{"compound": "gas-phase dissociation AlCl3(C2H4)⁺ (in loosely held pieces) → AlCl3⁺ + C2H4", "method": "ωB97M-V//ωB97X-D3(BJ)", "remark": "not checked against measurements; DFT may falsely share the charge between the ion's pieces", "D(0 K) [eV]": 1.86}
{"compound": "gas-phase elimination of an atomic hydrogen anion from HfH2Cl⁻ to leave HfHCl", "method": "ωB97M-V//ωB97X-D3(BJ)", "remark": "not checked against measurements; spin-contaminated", "D(0 K) [eV]": 3.11}
{"compound": "the gas-phase dissociation HfI(NMe2)⁺ → HfI⁺ + NMe2", "method": "ωB97M-V//ωB97X-D3(BJ)", "remark": "not checked against measurements; spin-contaminated", "D(0 K) [eV]": 4.38}
{"compound": "the gas-phase dissociation BCl(OMe)⁺ → B(OMe) + Cl⁺", "method": "ωB97M-V//ωB97X-D3(BJ)", "remark": "not checked against measurements", "D(0 K) [eV]": 9.58}
{"compound": "gas-phase elimination of an atomic sulfur anion from MoSF4⁻ to leave MoF4", "method": "ωB97M-V//ωB97X-D3(BJ)", "remark": "not checked against measurements; unsure, as CCSD(T) disagrees", "D(0 K) [eV]": 4.64}
{"compound": "gas-phase dissociation ZnMe2(NHMe2)⁺ → ZnMe(NHMe2)⁺ + CH3", "method": "ωB97M-V//ωB97X-D3(BJ)", "remark": "not checked against measurements", "D(0 K) [eV]": 0.35}
{"compound": "the gas-phase dissociation AlMe2Ph⁺ → AlMePh + CH3⁺", "method": "ωB97M-V//ωB97X-D3(BJ)", "remark": "not checked against measurements", "D(0 K) [eV]": 4.82}
{"compound": "reaction BeF⁻(g) → Be(g) + F⁻(g)", "method": "ωB97M-V//ωB97X-D3(BJ)", "remark": "not checked against measurements", "D(0 K) [eV]": 3.48}
{"compound": "PbO⁻ + O dissociation channel of isolated PbO2⁻", "method": "ωB97M-V//ωB97X-D3(BJ)", "remark": "not checked against measurements", "D(0 K) [eV]": 3.15}
{"compound": "gas-phase elimination of an atomic hydrogen anion from SiHBr⁻ to leave SiBr", "method": "ωB97M-V//ωB97X-D3(BJ)", "remark": "not checked against measurements", "D(0 K) [eV]": 3.55}
{"compound": "dissociation of gas-phase PbBr⁺ into Pb⁺ and Br", "method": "ωB97M-V//ωB97X-D3(BJ)", "remark": "not checked against measurements", "D(0 K) [eV]": 2.34}
{"compound": "gas-phase dissociation Sn(OH)(OiPr)⁺ → Sn(OiPr)⁺ + OH", "method": "ωB97M-V//ωB97X-D3(BJ)", "remark": "not checked against measurements", "D(0 K) [eV]": 1.60}
{"compound": "gas-phase elimination of an atomic iodine anion from AlFI⁻ to leave AlF", "method": "ωB97M-V//ωB97X-D3(BJ)", "remark": "not checked against measurements", "D(0 K) [eV]": 0.81}
{"compound": "dissociation of gas-phase AgO⁺ into Ag⁺ and O", "method": "ωB97M-V//ωB97X-D3(BJ)", "remark": "not checked against measurements", "D(0 K) [eV]": 0.55}
{"compound": "fragmentation of gaseous HCOF⁺ to HCO⁺ and a neutral F atom", "method": "ωB97M-V//ωB97X-D3(BJ)", "remark": "not checked against measurements", "D(0 K) [eV]": 1.16}
{"compound": "C6F5⁻ + H dissociation channel of isolated C6HF5⁻", "system": "parent molecule: pentafluorobenzene", "method": "ωB97M-V//ωB97X-D3(BJ)", "remark": "not checked against measurements", "D(0 K) [eV]": 2.08}